Computed values

According to MACE-MPA-0 (machine-learned potential), Zn2GaAl in C2/m (at 12 GPa) (remark: without LO-TO splitting) has a maximum zone-center phonon frequency (no LO-TO splitting) of 316 cm⁻¹.
According to HSE06 hybrid DFT, NbRuP in F-43m has a lowest zone-centre optic mode frequency (negative when imaginary) of 254.2 cm⁻¹.
According to HSE06 hybrid DFT, KBaSb in F-43m has a bulk elastic modulus of 20 GPa.
At the PET-OMAD-S (machine-learned potential) level, La2PtPd in Fm-3m (remark: without LO-TO splitting) shows a maximum zone-center phonon frequency (no LO-TO splitting) of 93 cm⁻¹.
At the DFT-LDA level, ZnAlB4 in P6/mmm (at the lattice parameters of MgAlB4) shows a calculated band gap Eg of 0.00 eV.
At the GGA-PBEsol level, CsNaCdTe2 in I-4m2 (remark: without LO-TO splitting) shows a maximum zone-center phonon frequency (no LO-TO splitting) of 209 cm⁻¹.
According to MACE-MPA-0 (machine-learned potential), CaCdCu4O6 in Pmm2 has a Voigt–Reuss–Hill shear modulus of 25.56 GPa, a VRH-averaged elastic modulus E of 68.57 GPa, an ω_max(Γ) of the simulation cell of 555.1 cm⁻¹, a ΔE_mix vs. Pmmn CaCu2O3 and Pmmn CdCu2O3 of 2.528 meV/atom, a Poisson's ratio (Hill) of 0.342 and a polycrystalline longitudinal elastic wave velocity vl of 4.402 km/s.
According to r2SCAN meta-GGA, Cd3Mg3S4Te2 in P3m1 has a mean atomic volume of 27.3 Å³/atom.